Simulation summary

Task: estimate the mBEEF result for the (10-10) surface of RuIr2Co2 [P-3m1] (9.2 Å film) (remark: doubtful: it includes the strain energy of another functional's geometry).
Answer: specific surface energy 2.82 J/m^2

Q: What does r2SCAN give for Mn4Co3Ni (110) [P4/mmm, tetragonal] (8.0 Å film)?
A: The mean NN distance is 2.451 Å, the distance between the top and bottom atomic planes of the slab is 6.250 Å and the shortest nearest-neighbor distance is 2.415 Å.

Q: What does r2SCAN give for Pd(Ir) (site 1 of 2) in BaIr [P63/mmc, hexagonal] (1 in 16)?
A: The substitution energy is -0.54 eV.

Task: estimate the r2SCAN result for Ba2C2Cl [C2/c].
Answer: ΔH_f -1.04 eV per atom

Task: estimate the r2SCAN result for La(Ba) in BaYB12 [Fm-3m, cubic] (1 in 4).
Answer: substitution energy -0.81 eV

Task: estimate the PET-MAD-S 1.6 (machine-learned potential) result for neutral Ga(Mo) in Mo6PtGa [Pm-3, cubic] (32-atom cell, from the pure elements).
Answer: E_form 0.71 eV

Q: What does LDA give for neutral V(B) in Ga4BAs4Sb [R3m, rhombohedral] (40-atom cell, from the pure elements) (remark: doubtful: it includes the strain energy of another functional's geometry)?
A: The E_form is -0.29 eV.

Q: What does r2SCAN give for Ni(Rh) in InRhF6 [R-3, rhombohedral] (1 in 4)?
A: The highest spin magnetic moment among all atomic sites is 1.945 μB.

Q: What does PBEsol give for neutral V(Sr) in SrAg2Al5 [Immm, orthorhombic] (32-atom cell)?
A: The density of states N(E) averaged over approximately E_F ± 0.4 eV is 0.303 states/eV per atom.

Task: estimate the r2SCAN result for neutral Ti(Al) in D019 TiAl3 (48-atom cell).
Answer: average outward relaxation of the first-neighbor shell around the defect -0.005 Å and largest host-atom relaxation distance 0.088 Å

Task: estimate the PBEsol result for SrAgBi (11-20) [R-3m, rhombohedral] (10.0 Å film).
Answer: mean NN distance 3.027 Å, distance between the top and bottom atomic planes of the slab 8.134 Å and shortest nearest-neighbor distance 2.854 Å

Task: estimate the rVV10 result for Cl(Se) (next to 1 Mo and 2 V) in MoVSe4 [Pmma, orthorhombic] (6.25% Cl).
Answer: cell length a 12.88 Å, unit cell dimension b 3.345 Å, c-axis lattice parameter 5.829 Å, mean distance between the dopant and its 3 nearest neighbours 2.481 Å and ΔV_atom/V_atom -0.648 %

Task: estimate the PBEsol result for La3Pt3Ge [P-1] (remark: doubtful: it relaxed to a cell whose proportions differ from the given one's by over 8%).
Answer: ΔH_f -1.04 eV per atom

Task: estimate the r²SCAN+rVV10 result for L12 TiPd3 [Pm-3m, cubic].
Answer: density of states N(E) averaged over approximately E_F ± 0.4 eV 0.764 states/eV per atom

Task: estimate the ωB97X result for a neutral Sb vacancy (site 2 of 2) in Al6P3AsSb2 [Pm] (24-atom cell).
Answer: calculated maximum bandgap in the neighbourhood of the Fermi energy 4.637 eV, calculated energy gap between occupied and unoccupied states 4.637 eV, net spin magnetic moment per cell 1 μB and highest spin magnetic moment among all atomic sites 0.071 μB

Q: What does PBEsol give for MnGa12 (001) [Im-3, cubic] (7.5 Å film)?
A: The specific surface energy is 0.76 J/m^2.

Q: What does GAM give for ZrTi2N [Cmmm]?
A: The density of states N(E) averaged over approximately E_F ± 0.4 eV is 0.593 states/eV per atom.

Q: What does HSE06 give for YCuAs2 (100) [I4/mmm, tetragonal] (5.8 Å film)?
A: The calculated E_g is 0.00 eV.

Q: What does r2SCAN give for Nb4SbSe8 (001) [F-43m, cubic] (10.6 Å film)?
A: The workfunction is 4.87 eV.

Q: What does r²SCAN+SOC give for RbGaBiH [P3m1, trigonal]?
A: The ΔH_f is -0.33 eV per atom.

Task: estimate the SevenNet-l3i5 (machine-learned potential) result for KRhF6 [R-3, rhombohedral].
Answer: ΔH_f -1.89 eV per atom

Task: estimate the PBEsol result for AuSnBi [P3m1, trigonal] (remark: without LO-TO splitting).
Answer: ω_max(Γ) 132 cm⁻¹

Task: estimate the optPBE-vdW result for TiPt6Sn [P4/mmm, tetragonal].
Answer: density of states N(E) averaged over approximately E_F ± 0.4 eV 0.470 states/eV per atom

Q: What does LDA give for BaSrPt2In4 [P-1, triclinic] (remark: doubtful: it includes the strain energy of another functional's geometry)?
A: The BaPtIn2–SrPtIn2 mixing energy (Cmcm endmembers as reference) is 5.276 meV/atom.